Computed values

| formula | case | functional | initial-state Bader charge of Si (no core hole) [e] | QTAIM charge of Si in the presence of the core hole, including the hole's charge [e] | extra electrons in the adsorbate's Bader volumes with the core hole relative to the ground state (overestimate of charge transfer) |
|---|---|---|---|---|---|
| hydroxylated α-cristobalite SiO2(101) (single silanols, 4.9 OH/nm²) | Si atom (in a molecule with no bond to the surface; bonded to N and 3 C) of intact adsorbed SiMe3(NMe2), adsorbate coverage of 0.61 per nm² | r2SCAN on r2SCAN+rVV10 geometries | 2.85 | 2.06 | 0.06 |